Simulation summary

| Compound | Symmetry | Case | Method | Isomer shift against Ir metal (Ir) [mm/s] |
|---|---|---|---|---|
| YTiTaIr₂ | I4̄m2 | 193Ir Mössbauer spectrum | r2SCAN meta-GGA | 2.77 |